Formula  Case  Theory  Remark  Result
gas-phase reaction HMe-amd → CH3NC(CH3)NH + CH3  HMe-amd: N,N'-dimethylacetamidine  ωB97M-V//PBE0-D3(BJ)  not checked against measurements  molar reaction enthalpy at 298 K 331.5 kJ mol⁻¹
gas-phase reaction TeMe2 + NH3 → TeMe(NH2) + CH4  -  ωB97M-V//PBE0-D3(BJ)  not checked against measurements  enthalpy change of the reaction at 298 K 11.0 kJ mol⁻¹; G(products) − G(reactants) at 298 K and 1 bar 13 kJ mol⁻¹; G(products) − G(reactants) at 500 K and 1 bar 14 kJ mol⁻¹; G(products) − G(reactants) at 700 K and 1 bar 16 kJ mol⁻¹
the gas-phase ligand exchange NbI5 + Zn(C2H5)2 → Nb(C2H5)I4 + Zn(C2H5)I  -  PBE0-D3(BJ)//ωB97X-D3(BJ)  not checked against measurements  ΔH of reaction at 298 K -68.3 kJ mol⁻¹
gas-phase reaction HfCl4 + Si(NH2)4 → Hf(NHSi(NH2)3)Cl3 + HCl  second reactant: a molecular model of an amino group; surface modeled: silicon nitride  CCSD(T)//ωB97X-D3(BJ)  not checked against measurements; the pair has a much lower bound form, so the molecule may stay on the site instead; the new group bends back onto the metal, which a surface may not allow  ΔH of reaction at 298 K -12.3 kJ mol⁻¹